Calculated properties

We ran ωB97X-D3(BJ) on gaseous Rh(acac)⁺ (doublet, cation of: (acetylacetonato)rhodium) and found that its Rh(center)–O(ligand) distance is 1.907 Å and its bond angle ∠(O–Rh–O) is 98 deg.
We ran ωB97X-D3(BJ) on gaseous RhOCl⁻ (quartet, anion of: chlorooxorhodium) and found that its d(Rh–O) is 1.738 Å, its d(Rh–Cl) is 2.379 Å and its angle between the Rh–Cl and Rh–O bonds is 180 deg.
We ran ωB97X-D3(BJ) on gaseous Rh(acac)(C2H4)⁻ (doublet, anion of: (acetylacetonato)(ethylene)rhodium) and found that its Rh(center)–O(ligand) distance is 2.215 Å, its Rh(center)–C(ligand) distance is 2.031 Å, its C2H4-Rh-O angle is 138 degrees and its bond angle ∠(O–Rh–O) is 83 deg.
When gaseous Rh(OH) (name: hydroxorhodium) is calculated with ωB97X-D3(BJ), the d(Rh–O) is 1.911 Å.